PBEsol on HSE06 geometries run on monoclinic hafnium oxide, Na on the Hf site, charge -2, spin 1/2, about C1 symmetry, nucleus: O with 2 Hf at 2.04 to 2.10 Å, 1 O at 2.15 Å and 1 Na at 2.36 Å, with the most spin (remark: this charge is never the stable one) finished: isotropic ¹⁷O hyperfine coupling a = -21.4 MHz, axial ¹⁷O hyperfine coupling b (A∥ = a + 2b) = -89.3 MHz, quadrupole coupling eQVzz/h of ¹⁷O = -9.04 MHz, net spin on the atom (in its Voronoi cell) = 0.577 electrons